{"compound": "AsPSe8Ti2", "space_group": "#12", "method": "HSE06+D3(BJ)", "remark": "doubtful: it includes the strain energy of another functional's geometry", "E_mix (ref. TiAsSe4 and TiPSe4, both P2/m) [meV per atom]": 2.134}